Calculated properties

With GGA-PBEsol, we obtain for orthorhombic GeS2 [Fdd2] a calculated minimum vertical gap between the valence and conduction bands of 2.40 eV.
Calculations on scheelite-type BaWO4 with HSE06 yield a calculated minimum vertical gap between the valence and conduction bands of 6.47 eV.